According to DFT (r2SCAN), InPS4 in I-4 has a Kurtz–Perry effective second-harmonic generation coefficient d_KP of 23.9 pm/V, a maximum SHG coefficient d for parallel pump and harmonic polarizations of 32.7 pm/V and a Miller's delta of 0.344 pm/V.
At the DFT (r2SCAN) level, half-Heusler niobium iron antimonide shows a Kurtz–Perry effective second-harmonic generation coefficient d_KP of 106 pm/V, a maximum SHG coefficient d for parallel pump and harmonic polarizations of 145 pm/V, an optical refractive index of 4.695 and a Miller's delta of 0.011 pm/V.
According to DFT (r2SCAN), BiMgO2F in P4mm has a Kurtz–Perry effective second-harmonic generation coefficient d_KP of 3.03 pm/V, a maximum SHG coefficient d for parallel pump and harmonic polarizations of 5.03 pm/V and a Miller's delta of 0.138 pm/V.
According to DFT (r2SCAN), Sr2ZnSnO5 in Cmc2_1 has a Kurtz–Perry effective second-harmonic generation coefficient d_KP of 0.54 pm/V, a maximum SHG coefficient d for parallel pump and harmonic polarizations of 0.79 pm/V and a Miller's delta of 0.023 pm/V.
According to DFT (r2SCAN), NbOF3 (niobium oxide trifluoride) in P2_12_12_1 has a Kurtz–Perry effective second-harmonic generation coefficient d_KP of 0.21 pm/V, a maximum SHG coefficient d for parallel pump and harmonic polarizations of 0.28 pm/V and a Miller's delta of 0.023 pm/V.
According to DFT (r2SCAN), Ca2VO3(AsO4) in Cm has a Kurtz–Perry effective second-harmonic generation coefficient d_KP of 3.55 pm/V, a maximum SHG coefficient d for parallel pump and harmonic polarizations of 8.51 pm/V and a Miller's delta of 0.352 pm/V.
At the DFT (r2SCAN) level, Li8GeO6 in P6_3cm shows a Kurtz–Perry effective second-harmonic generation coefficient d_KP of 0.37 pm/V, a maximum SHG coefficient d for parallel pump and harmonic polarizations of 0.42 pm/V and a Miller's delta of 0.068 pm/V.
At the DFT (r2SCAN) level, SbP3O9 in Cc shows a Kurtz–Perry effective second-harmonic generation coefficient d_KP of 0.83 pm/V, a maximum SHG coefficient d for parallel pump and harmonic polarizations of 1.96 pm/V and a Miller's delta of 0.165 pm/V.